Calculated properties

We ran HSE06@PBE on In2Al2As3Sb (space group Pm) and found that its theoretical direct gap E_g,dir is 1.015 eV. We ran DFT (PBEsol) on Si5Ge2Sn3 (space group Cm) (+2% biaxial strain in the (001) plane) (remark: doubtful: the k-mesh, or the interpolation on it, may be too coarse) and found that its electronic density of states near the Fermi level (within about 0.2 eV) is 0.075 states/eV per atom.